DFT results

According to r2SCAN, cubic intermetallic Ta6RhPd [Pm-3] has a Ta–Ta nearest-neighbor distance of 2.56 angstrom, a minimum tantalum–palladium bond distance d_min of 2.88 angstrom and a minimum tantalum–rhodium bond distance d_min of 2.88 angstrom.

At the r2SCAN+rVV10 level, monoclinic C4H4O4 [P2_1/c] shows a minimum hydrogen–oxygen bond distance d_min of 1.01 angstrom, a minimum carbon–hydrogen bond distance d_min of 1.08 angstrom and a minimum carbon–oxygen bond distance d_min of 1.23 angstrom.